Calculated properties

the gas-phase dissociative electron attachment e⁻ + MoOCl(OEt) → MoOCl⁻ + OEt was studied in CCSD(T)//ωB97X-D3(BJ) (remark: not checked against measurements; some of this molecule's thresholds have a large triples correction; a ground state's spin is unsure; a structure keeps a stray imaginary mode), where its thermodynamic threshold energy at 0 K equals 2.67 eV.
the F⁻ + MoCl⁺ ion-pair channel of gas-phase MoFCl under electron impact was studied in PBE0-D3(BJ)//ωB97X-D3(BJ) (remark: not checked against measurements), where its thermodynamic threshold energy at 0 K equals 9.88 eV.
the gas-phase dissociative electron attachment e⁻ + CF3CN → CF3⁻ + CN (parent molecule: trifluoroacetonitrile) was studied in PBE0-D3(BJ)//ωB97X-D3(BJ) (remark: not checked against measurements), where its thermodynamic threshold energy at 0 K equals 3.36 eV.
Within CCSD(T)//ωB97X-D3(BJ), the gas-phase ion-pair formation e⁻ + Si(O)Me → SiO⁻ + CH3⁺ + e⁻ (remark: not checked against measurements) is found to have a thermodynamic threshold energy at 0 K of 10.60 eV.
Within CCSD(T)//ωB97X-D3(BJ), the gas-phase dissociative electron attachment e⁻ + ZrCpMe → ZrMe⁻ + Cp (remark: not checked against measurements) is found to have a thermodynamic threshold energy at 0 K of 3.92 eV.
Within B2GP-PLYP-D3(BJ)//ωB97X-D3(BJ), the gas-phase dissociative ionization e⁻ + HfCl4(OMe2) → HfCl4⁺ + Me2O + 2 e⁻ (remark: not checked against measurements) is found to have a thermodynamic threshold energy at 0 K of 12.24 eV.
Within PBE0-D3(BJ)//ωB97X-D3(BJ), the gas-phase dissociative electron attachment e⁻ + ZnCl(dmp) → ZnCl + dmp⁻ (dmp: 3-dimethylaminopropyl) (remark: not checked against measurements) is found to have a thermodynamic threshold energy at 0 K of 3.56 eV.
the gas-phase dissociative electron attachment e⁻ + MoCl2(CO)3 → MoCl(CO)3⁻ + Cl was studied in PBE0-D3(BJ)//ωB97X-D3(BJ) (remark: not checked against measurements; a ground state's spin is unsure), where its thermodynamic threshold energy at 0 K equals -0.40 eV.
Within CCSD(T)//ωB97X-D3(BJ), the gas-phase dissociative electron attachment e⁻ + SiCl(NHMe) → SiCl + NHMe⁻ (remark: not checked against measurements) is found to have a thermodynamic threshold energy at 0 K of 3.87 eV.
Within CCSD(T)//ωB97X-D3(BJ), the gas-phase ion-pair formation e⁻ + NMe2Pr → CH3NCH2CH2CH3⁺ (rearranged) + CH3⁻ + e⁻ (parent molecule: N,N-dimethylpropylamine) (remark: not checked against measurements) is found to have a thermodynamic threshold energy at 0 K of 8.33 eV.
the Br⁻ + IrBr⁺ ion-pair channel of gas-phase IrBr2 under electron impact was studied in B2GP-PLYP-D3(BJ)//ωB97X-D3(BJ) (remark: not checked against measurements), where its thermodynamic threshold energy at 0 K equals 9.00 eV.
the gas-phase dissociative electron attachment e⁻ + Nb(NtBu)(NEt2)3 → Nb(NEt2)3 + NtBu⁻ was studied in PBE0-D3(BJ)//ωB97X-D3(BJ) (remark: not checked against measurements), where its thermodynamic threshold energy at 0 K equals 5.29 eV.
Within ωB97M-V//ωB97X-D3(BJ), the gas-phase dissociative electron attachment e⁻ + SnH2(OMe)2 → SnH2(OMe) + OCH3⁻ (remark: not checked against measurements) is found to have a thermodynamic threshold energy at 0 K of 1.83 eV.
Within PBE0-D3(BJ)//ωB97X-D3(BJ), the gas-phase dissociative ionization e⁻ + HfCl2(NH3) → HfCl(NH3) + Cl⁺ + 2 e⁻ (remark: not checked against measurements) is found to have a thermodynamic threshold energy at 0 K of 17.96 eV.
Within B2GP-PLYP-D3(BJ)//ωB97X-D3(BJ), the gas-phase dissociative electron attachment e⁻ + NbCl5 → NbCl4 + Cl⁻ (remark: not checked against measurements) is found to have a thermodynamic threshold energy at 0 K of -0.50 eV.
the gas-phase dissociative electron attachment e⁻ + MoMeF3 → MoMeF2 + F⁻ was studied in PBE0-D3(BJ)//ωB97X-D3(BJ) (remark: not checked against measurements), where its thermodynamic threshold energy at 0 K equals 1.75 eV.
Within CCSD(T)//ωB97X-D3(BJ), electron-impact ion-pair formation from gas-phase Sc(SH)2 yielding Sc(SH)⁺ and SH⁻ (remark: not checked against measurements) is found to have a thermodynamic threshold energy at 0 K of 8.09 eV.
Within PBE0-D3(BJ)//ωB97X-D3(BJ), the O⁻ + VOF⁺ ion-pair channel of gas-phase VO2F under electron impact (remark: not checked against measurements) is found to have a thermodynamic threshold energy at 0 K of 12.67 eV.
the gas-phase dissociative electron attachment e⁻ + MgCl(SMe) → Mg(SMe)⁻ + Cl was studied in r2SCAN-D4//ωB97X-D3(BJ) (remark: not checked against measurements), where its thermodynamic threshold energy at 0 K equals 3.49 eV.
Within r2SCAN-D4//ωB97X-D3(BJ), the gas-phase dissociative ionization e⁻ + Fe(CO)3(CNMe) → Fe(CO)3 + CNMe⁺ + 2 e⁻ (CNMe: methyl isocyanide) (remark: not checked against measurements; a ground state's spin is unsure) is found to have a thermodynamic threshold energy at 0 K of 12.90 eV.
the gas-phase dissociative ionization e⁻ + Zr(NMe2)(OH) → Zr(NMe2)⁺ (rearranged) + OH + 2 e⁻ was studied in ωB97M-V//ωB97X-D3(BJ) (remark: not checked against measurements; a ground state's spin is unsure; spin-contaminated), where its thermodynamic threshold energy at 0 K equals 11.17 eV.
Within B2GP-PLYP-D3(BJ)//ωB97X-D3(BJ), the gas-phase dissociative ionization e⁻ + ZnEt(SiMe3) → Zn(SiMe3) + C2H5⁺ + 2 e⁻ (remark: not checked against measurements) is found to have a thermodynamic threshold energy at 0 K of 10.71 eV.
Within B2GP-PLYP-D3(BJ)//ωB97X-D3(BJ), the gas-phase ion-pair formation e⁻ + WOCl2 → WOCl⁺ + Cl⁻ + e⁻ (remark: not checked against measurements; a ground state's spin is unsure) is found to have a thermodynamic threshold energy at 0 K of 9.60 eV.
Within CCSD(T)//ωB97X-D3(BJ), the gas-phase dissociative electron attachment e⁻ + In(vinyl)2 → In(vinyl) + C2H3⁻ (remark: not checked against measurements) is found to have a thermodynamic threshold energy at 0 K of 0.68 eV.
Within B2GP-PLYP-D3(BJ)//ωB97X-D3(BJ), the gas-phase dissociative electron attachment e⁻ + BMe2(NH3) → BMe2⁻ + NH3 (remark: not checked against measurements) is found to have a thermodynamic threshold energy at 0 K of 0.81 eV.
the reaction Si(CF3)Cl2(g) + e⁻ → SiCl2(g) + CF3⁺(g) + 2e⁻ was studied in CCSD(T)//ωB97X-D3(BJ) (remark: not checked against measurements), where its thermodynamic threshold energy at 0 K equals 10.73 eV.
Within PBE0-D3(BJ)//ωB97X-D3(BJ), the gas-phase dissociative ionization e⁻ + RhCp(C2Me2) → RhCp + MeC≡CMe⁺ + 2 e⁻ (C2Me2: 2-butyne) (remark: not checked against measurements) is found to have a thermodynamic threshold energy at 0 K of 11.70 eV.
Within PBE0-D3(BJ)//ωB97X-D3(BJ), the gas-phase reaction e + RuH2Cl → RuH2 + Cl⁺ + 2e (remark: not checked against measurements; a species has a lower, rearranged form) is found to have a thermodynamic threshold energy at 0 K of 16.36 eV.
Within PBE0-D3(BJ)//ωB97X-D3(BJ), the reaction SiO(OH)2(g) + e⁻ → SiO(OH)(g) + OH⁺(g) + 2e⁻ (remark: not checked against measurements) is found to have a thermodynamic threshold energy at 0 K of 18.16 eV.
gas-phase dissociative attachment (e + Pb(OH)2 → OH + Pb(OH)⁻) was studied in ωB97M-V//ωB97X-D3(BJ) (remark: not checked against measurements), where its thermodynamic threshold energy at 0 K equals 2.64 eV.
Within CCSD(T)//ωB97X-D3(BJ), the electron-attachment-induced fragmentation of vapor-phase Si(CF3)Cl2 into Si(CF3)Cl⁻ and neutral Cl (remark: not checked against measurements) is found to have a thermodynamic threshold energy at 0 K of 1.40 eV.
Within ωB97M-V//ωB97X-D3(BJ), the gas-phase dissociative ionization e⁻ + SiH2F(NsBu2) → SiH2(NsBu2)⁺ + F + 2 e⁻ (remark: not checked against measurements) is found to have a thermodynamic threshold energy at 0 K of 12.55 eV.